Within r²SCAN, near-interfacial O_i defect in an a-HfO2/a-In3GaZn2O8 stack (1.0 Å into the amorphous HfO2 from interface 1, bonded to 2 Hf + 1 O + 1 Zn at charge +2, bonded to 1 Hf + 1 In + 1 Zn at charge -2) (remark: one site in one model; the same calculation in HSE06 missed its lab check) is found to have an ε(0/-2) − E_VBM, a-In3GaZn2O8 of 0.63 eV. Within HSE06, near-interfacial O_i defect in an a-Al2O3/a-In3GaZn2O8 stack (2.4 Å into the amorphous In3GaZn2O8 from interface 1, bonded to 2 Ga + 1 O at charge +2, bonded to 2 Ga + 1 Zn at charge -2) (remark: one site in one model; the glass itself may hold the carrier; the defect moves or rebonds away from this site; not converged with the cell's size; its depth differs with its charge; this method missed its lab check) is found to have an ε(0/-2) − E_VBM, a-In3GaZn2O8 of 1.59 eV, a trap level (0/-2) below E_C of a-In3GaZn2O8 of 0.68 eV, an ε(0/-2) − E_VBM, a-Al2O3 of 1.43 eV and a trap level (0/-2) below E_C of a-Al2O3 of 4.01 eV.